DFT results

r2SCAN run on AlBaNaH6 (F-43m) finished: first-step weight loss due to H2 release = 0.26 %
r2SCAN run on Nb5H4 (I4/m) finished: first-step weight loss due to H2 release = 0.07 %
r2SCAN run on LiCaH3 (R-3c) finished: first-step weight loss due to H2 release = 2.01 %